Computed values

Task: estimate the HSE06 result for a neutral O vacancy (site 2 of 3) in Ag2P2O7 [C2/m] (33-atom cell).
Answer: near-Fermi-level density of states (DOS, window half-width ≈ 0.4 eV) 0.194 states/eV per atom

Task: estimate the SevenNet-l3i5 (machine-learned potential) result for TiNi₂Te₃ [P2₁/m, #11] (remark: doubtful: it includes the strain energy of another functional's geometry).
Answer: ΔH_f -0.50 eV atom⁻¹